Task: estimate the a learned potential, which relaxed it where DFT didn't result for BaBe4NiN4 (space group P4/mcc).
Answer: MLIP equilibrium volume V0 13.40 Å^3/atom, energy of formation from structural optimisation using only a machine-learning force field -0.817 eV/atom and ML-predicted energy above hull at the ML-relaxed geometry 162 meV/atom

Q: What does DFT (PBE) give for Fe2Hf5O13 (space group C2/m)?
A: The ΔHf is -2.82 eV/atom.